Calculated properties

Calculations on Ca4Tc5O20 (I4_1/a, tetragonal) with r2SCAN meta-GGA yield a density of 4.10 g/cm³, an energy above competing phases of 20 meV/atom, a cohesive energy of 5.44 eV/atom and a states at Fermi level of 0.23 per eV per atom.
With r2SCAN meta-GGA, we obtain for Ni21Cd5In9Sb7 (P-6) a density of 8.58 g/cm³, an energy above competing phases of 64 meV/atom, a cohesive energy of 3.52 eV/atom and a states at Fermi level of 0.65 per eV per atom.
With r2SCAN meta-GGA, we obtain for ZrAuIn (F-43m, cubic) a density of 9.90 g/cm³, an energy above competing phases of -73 meV/atom and a cohesive energy of 4.44 eV/atom.
Calculations on NiAl6TiO12 (P-1, triclinic) with r2SCAN meta-GGA yield a density of 4.30 g/cm³, an energy above competing phases of 37 meV/atom and a cohesive energy of 6.31 eV/atom.